- NbAs (I4$_1$md), unsupported (001) film with a thickness of 2.36 nm, made, 16 atomic layers, unlike faces with the top one Nb-terminated: r²SCAN (remark: magnetic here, unlike the bulk, perhaps spuriously) N(E$_F$) 0.218 states/(eV atom)
- Al$_3$Ti (I4/mmm), random vacancies on the Al sublattice, D022 structure, 12.0 per 100 lattice sites, or 16% of the Al sites: r2SCAN on PBEsol geometries (remark: the lattice partly rebuilt itself on relaxing; a cell changed shape, which a film might not allow; not fully relaxed) N(E$_F$) 0.60 states/(eV atom)
- Ir (Fm$\bar{3}$m), freestanding nanowire (growth direction [110], diameter 1.24 nm), 23 atoms per repeat: PBEsol + non-self-consistent spin-orbit coupling on rescaled r2SCAN geometries (remark: functionals differ widely on its moments; its moments gain little, and may vanish with more k-points) N(E$_F$) 1.49 states/(eV atom)
- Al$_8$Mo$_3$ (C2/m), random vacancies on the Al sublattice, 6.1 per 100 lattice sites, or 8% of the Al sites: r2SCAN on PBEsol geometries N(E$_F$) 0.28 states/(eV atom)
- CoSi$_2$ (Fm$\bar{3}$m), unsupported (111) film with a thickness of 3.99 nm, made, 39 atomic layers, both faces Si-terminated and cut 0.77 Å above the next Co layer: r²SCAN N(E$_F$) 0.391 states/(eV atom)
- amorphous-phase MoSi$_2$, melt-quenched: r2SCAN on PBEsol geometries (remark: a learned potential made the glass) DOS at the Fermi level 0.35 states/(eV atom), energy above the I4/mmm crystal 0.444 eV/atom
- Mo (Im$\bar{3}$m), unsupported (100) film with a thickness of 1.1 nm, made, 7 atomic layers, with 10.1 H atoms/nm² adsorbed in an ordered layer on the top face: PBEsol on rescaled r2SCAN geometries density of states at the Fermi energy per conductor atom 0.885 states/(eV atom)
- TiN (Fm$\bar{3}$m), freestanding nanowire (growth direction [100], diameter 0.83 nm), 24 atoms per repeat, as Ti12N12: RPBE on rescaled r2SCAN geometries N(E$_F$) 0.370 states/(eV atom)
- Ni$_2$Al$_3$ (P$\bar{3}$m1), random vacancies on the Al sublattice, 12.0 per 100 lattice sites, or 20% of the Al sites: PBEsol (remark: the lattice partly rebuilt itself on relaxing; a cell changed shape, which a film might not allow) N(E$_F$) 0.42 states/(eV atom)
- TiC (Fm$\bar{3}$m), random distribution of O on the C sublattice, 5.8 per 100 lattice sites, or 12% of the C sites: r2SCAN on PBEsol geometries N(E$_F$) 0.19 states/(eV atom)
- amorphous Mo54Si36O10, melt-quenched: LDA on PBEsol geometries (remark: a learned potential made the glass) DOS at the Fermi level 0.57 states/(eV atom)
- W (Im-3m), randomly placed P atoms on W sites, 6.0 per 100 lattice sites: PBEsol N(E$_F$) 0.47 states/(eV atom)
- RhSi (Pnma), unsupported (001) film with a thickness of 0.32 nm, made, 4 atomic layers, both faces Si-terminated and cut 0.93 Å above the next Rh layer: PBEsol on rescaled r2SCAN geometries (remark: the relaxation wasn't fully converged; functionals differ widely on its moments) N(E$_F$) 1.67 states/(eV atom)
- WSi$_2$ (I4/mmm), freestanding nanowire (growth direction [100], diameter 0.57 nm), 6 atoms per repeat, as W2Si4: PBEsol on rescaled r2SCAN geometries (remark: partly reconstructed from the ideal cut) N(E$_F$) 0.376 states/(eV atom)
- Cu (Fm-3m), free-standing 1.24 nm thick (111) film, 6 atomic layers: PBEsol on rescaled r2SCAN geometries N(E$_F$) 0.311 states/(eV atom)
- TaP (I4$_1$md), freestanding nanowire (growth direction [100], diameter 0.6 nm), 6 atoms per repeat, as Ta3P3: PBEsol on rescaled r2SCAN geometries N(E$_F$) 0.637 states/(eV atom)
- Pt (Fm$\bar{3}$m), freestanding nanowire (growth direction [110], diameter 1.95 nm), 55 atoms per repeat: r2SCAN on rescaled PBEsol geometries N(E$_F$) 1.82 states/(eV atom)
- NiSi$_2$ (Fm$\bar{3}$m), N atoms dispersed at random in the lattice interstices, 12.1 per 100 lattice sites: r2SCAN on PBEsol geometries (remark: not fully relaxed) N(E$_F$) 0.21 states/(eV atom)
- PtSi (Pnma), random vacancies on the Si sublattice, 12.0 per 100 lattice sites, or 24% of the Si sites: PBEsol (remark: the perfect host distorts too; a cell changed shape, which a film might not allow) N(E$_F$) 0.32 states/(eV atom)
- Hf2Si (I4/mcm), randomly placed Si atoms on Hf sites, 6.2 per 100 lattice sites, or 9% of the Hf sites: r2SCAN on PBEsol geometries N(E$_F$) 0.37 states/(eV atom)
- TaN (P$\bar{6}$m2), freestanding nanowire (growth direction [2$\bar{1}$$\bar{1}$0], diameter 1.14 nm), 28 atoms per repeat, as Ta14N14: r²SCAN (remark: magnetic here, unlike the bulk, perhaps spuriously) N(E$_F$) 0.143 states/(eV atom)
- TiAl (P4/mmm), O atoms dispersed at random in the lattice interstices, 11.8 per 100 lattice sites: LDA on PBEsol geometries N(E$_F$) 0.72 states/(eV atom)
- amorphous-phase Ta$_{54}$Al$_{36}$C$_{10}$, melt-quenched: PBEsol (remark: a learned potential made the glass) DOS at the Fermi level 0.54 states/(eV atom)
- Co (P6$_3$/mmc), freestanding nanowire (growth direction [10$\bar{1}$0], diameter 0.93 nm), 28 atoms per repeat: PBEsol N(E$_F$) 1.07 states/(eV atom)